We ran LDA on Sn4Ge2Si3C3 (space group Cm) (remark: doubtful: it includes the strain energy of another functional's geometry) and found that its ΔH_mix relative to Ge2SiC (P3m1) and Sn2SiC (P3m1) is 7.273 meV atom⁻¹.